Calculated properties

SnV5N6 in C2/m, #12 / DFT-LDA / DOS within ~0.4 eV of E_F: 0.696 states/eV per atom